Y5Ge2O12 (C2/m), element: O, hole: whole
functional: r2SCAN, with a whole hole
cross-section at the first peak of the O K edge with a whole hole: 0.923 Mb